Simulation summary

[PBEsol] Ga2InAs3 (P3m1, no. 156): a = 4.114 Å, lattice parameter c = 10.11 Å, ρ = 5.368 g/cm3, nearest-neighbor distance averaged over all atoms = 2.488 Å, shortest interatomic distance = 2.457 Å
[r2SCAN] CuZrSi2 (P4/nmm, no. 129): a = 3.690 Å, lattice parameter c = 9.089 Å
[LDA] ordered Mg0.5Zn0.5Se (R3m, no. 160), phosphorus dopant on a selenium site (next to 3 Mg and 1 Zn), 1 in 14: a = 4.019 Å, lattice parameter c = 20.06 Å, avg. dopant–NN distance (4 neighbors) = 2.410 Å, relative change in volume per atom = -0.470 %
[PBE] bcc K: a = 5.279 Å, ρ = 0.883 g/cm3, nearest-neighbor distance averaged over all atoms = 4.571 Å, shortest interatomic distance = 4.571 Å [lab value: a = 5.32 Å (bcc, 293 K), density = 0.86 g/cm³ (cubic, 293 K)]